Computed values

- amorphous ternary oxide containing gallium and zinc in a mole ratio of 5 to 1, Ga atom (bonded to 4 O; 2.50 Å from the defect) at an O vacancy holding two H (charge 0; as two H on metals; the missing O was bonded to 3 Ga; nearest metals Ga at 1.7 Å, Ga at 1.9 Å, Ga at 2.0 Å, Ga at 3.2 Å and Zn at 3.2 Å): LAK on r2SCAN geometries (remark: such values missed their lab check; a learned potential made the glass; includes a lasting rearrangement of the glass) ⁷¹Ga quadrupolar coupling constant C_Q 16.5 MHz
- amorphous ternary oxide containing gallium and zinc in a mole ratio of 2 to 1, Ga atom (bonded to 4 O; 2.36 Å from the defect) at interstitial H (charge -1; as a hydroxyl; nearest metals Zn at 2.3 Å, Ga at 2.4 Å, Ga at 2.5 Å, Ga at 2.7 Å and Ga at 2.8 Å): LAK on r2SCAN geometries (remark: such values missed their lab check; a learned potential made the glass; metals trap two of the electrons; includes a lasting rearrangement of the glass) ⁷¹Ga quadrupolar coupling constant C_Q -29.0 MHz